TaN in #194 was studied in PBE, where its heat of formation equals -0.92 eV per atom. Experiment gives TaN (phase not stated) a formation enthalpy of -243.3 kJ/mol (298 K).

Fe₄Co₃Pd in #229 was studied in PBEsol, where its density of states N(E) averaged over approximately EF ± 0.4 eV equals 0.936 states/eV per atom, its spin polarization P close to the Fermi level equals -64.95 % and its maximum spin magnetic moment on a single atom equals 2.832 μB.